[r2SCAN with HSE06's shift] a-Ge₂₅Te₇₅ (remark: a learned potential made the glass): refractive index at 1550 nm = 4.587
[r2SCAN with HSE06's shift] a-Sb₃₄Ge₆Se₆₀ (remark: a learned potential made the glass): refractive index at 1550 nm = 3.156
[r2SCAN with HSE06's shift] a-Ge₄₇Se₅₃ (remark: a learned potential made the glass): refractive index at 1550 nm = 3.341
[r2SCAN] amorphous 52.7B₂O₃–32.1CaO–15.3SiO₂ (mol%) (remark: a learned potential made the glass): static dielectric constant = 5.79
[r2SCAN+rVV10] amorphous Sb15Te55S30 (remark: a learned potential made the glass): density = 5.049 g/cm³, Young's modulus = 19.8 GPa, mean coordination = 2.31, mean bond length = 2.652 Å, formation energy = 0.0183 eV/atom
[r2SCAN with HSE06's shift] amorphous As33Ge29Se38 (remark: a learned potential made the glass): refractive index at 1550 nm = 3.361
[r2SCAN] amorphous 70.1SiO₂–22.7B₂O₃–7.1Al₂O₃ (mol%) (remark: a learned potential made the glass): static dielectric constant = 3.82
[r2SCAN+rVV10] a-Sb₂₅Ag₂₁Se₅₄ (remark: a learned potential made the glass): density = 6.012 g/cm³, Young's modulus = 27.7 GPa, mean bond length = 2.704 Å, formation energy = -0.140 eV/atom
[r2SCAN] a-Al₀.₅₉Zr₀.₂₆Y₀.₁La₀.₀₅O₀.₇₁₆N₀.₆₁ (remark: a learned potential made the glass): static dielectric constant = 15.9
[r2SCAN+rVV10] a-Ge₂₀S₈₀ (remark: a learned potential made the glass): density = 2.447 g/cm³, Young's modulus = 10.8 GPa, mean coordination = 2.40, mean bond length = 2.178 Å, formation energy = -0.143 eV/atom
[r2SCAN+rVV10] amorphous In91Zn9 oxide (remark: a learned potential made the glass): density = 6.862 g/cm³, Young's modulus = 110 GPa, mean coordination of the cations = 5.56, mean bond length = 2.153 Å, formation energy = -1.77 eV/atom
[r2SCAN with HSE06's shift] amorphous 51HfO₂–27TiO₂–22ZrO₂ (mol%) (remark: a learned potential made the glass): calculated Tauc gap = 4.30 eV, refractive index at 633 nm = 2.192
[r2SCAN+rVV10] amorphous Zr80Hf12Ta8 oxide (remark: a learned potential made the glass): density = 6.312 g/cm³, Young's modulus = 137 GPa, mean coordination of the cations = 6.56, mean bond length = 2.124 Å, formation energy = -3.61 eV/atom
[r2SCAN with HSE06's shift] amorphous Zn56In44 oxide (remark: a learned potential made the glass): refractive index at 633 nm = 2.165
[a learned potential] amorphous Si39Al30Y19Ta12 oxynitride with 20% N: density = 3.991 g/cm³, number density = 76.35 atoms/nm³, mean coordination of the cations = 4.716
[r2SCAN with HSE06's shift] a-Sb₃₉Se₆₁ (remark: a learned potential made the glass; this method failed a lab check: Tauc gap, between like materials): calculated Tauc gap = 1.38 eV
[r2SCAN] amorphous Zr55Si38Ni7 (remark: a learned potential made the glass): density = 5.801 g/cm³, mean coordination = 11.7, mean bond length = 2.973 Å, formation energy = -0.626 eV/atom
[r2SCAN] a-Si₀.₈₈Ca₀.₁₂O₁.₄₃₈N₀.₂₉₅ (remark: a learned potential made the glass): static dielectric constant = 5.72
[r2SCAN] amorphous 72.6SiO₂–18.5Sc₂O₃–8.9Al₂O₃ (mol%) (remark: a learned potential made the glass): formation energy = -3.132 eV/atom
[r2SCAN] amorphous 68.8ZrO₂–14.6TiO₂–12.5SiO₂–4.2Al₂O₃ (mol%) (remark: a learned potential made the glass): static dielectric constant = 19.3
[r2SCAN+rVV10] amorphous 88.9ZnO–11.1Al₂O₃ (mol%) (remark: a learned potential made the glass): density = 4.965 g/cm³, Young's modulus = 94.5 GPa, mean coordination of the cations = 4.14, mean bond length = 1.939 Å, formation energy = -1.93 eV/atom
[r2SCAN+rVV10] amorphous 41.7La₂O₃–48.5ZrO₂–9.8Ta₂O₅ (mol%) (remark: a learned potential made the glass): density = 6.326 g/cm³, Young's modulus = 99.3 GPa, mean coordination of the cations = 6.62, mean bond length = 2.322 Å, formation energy = -3.65 eV/atom
[r2SCAN with HSE06's shift] a-Ge₂₅Sb₉Se₆₆ (remark: a learned potential made the glass): refractive index at 1550 nm = 2.505
[r2SCAN+rVV10] a-Ge₁₁Si₅Te₈₄ (remark: a learned potential made the glass): density = 5.352 g/cm³, Young's modulus = 17.8 GPa, mean coordination = 2.42, mean bond length = 2.709 Å, formation energy = 0.0779 eV/atom
[r2SCAN+rVV10] a-Ge₄₆Te₅₄ (remark: a learned potential made the glass): density = 5.594 g/cm³, Young's modulus = 28.9 GPa, mean coordination = 2.96, mean bond length = 2.740 Å, formation energy = 0.0601 eV/atom
[r2SCAN] amorphous Si oxynitride with 64% N (remark: a learned potential made the glass): static dielectric constant = 7.00
[r2SCAN with HSE06's shift] a-Ge₄₈Sb₂₀Te₃₂ (remark: a learned potential made the glass; this method failed a lab check: Tauc gap, between like materials): calculated Tauc gap = 0.322 eV
[r2SCAN with HSE06's shift] a-Ge₂₁Se₅₅Te₂₄ (remark: a learned potential made the glass): refractive index at 1550 nm = 2.875
[r2SCAN with HSE06's shift] a-Ge₄₂As₂₁Te₃₇ (remark: a learned potential made the glass): refractive index at 1550 nm = 4.562
[r2SCAN with HSE06's shift] a-Sb₃₈Ge₂₃Te₃₉ (remark: a learned potential made the glass): refractive index at 1550 nm = 5.264
[r2SCAN] amorphous 85.2In₂O₃–14.8SiO₂ (mol%) (remark: a learned potential made the glass): static dielectric constant = 14.5
[r2SCAN] a-Si₅₈H₄₂ (mass density 2.048 g cm⁻³) (remark: a learned potential made the glass): static dielectric constant = 11.9